Calculated properties

A15 Ti₃Ir, -0.8% [111] uniaxial strain
functional: PET-MAD-S 1.6 (machine-learned potential)
energy relative to the unstrained cell: 0.434 meV/atom
uniaxial stress, positive in tension: -1.052 GPa

Al1 Ge1 Mo1 N1 (space group P6̄m2, hexagonal), under 1.5 GPa
functional: LDA
density of states within about 0.2 eV of the Fermi level: 0.477 states/eV per atom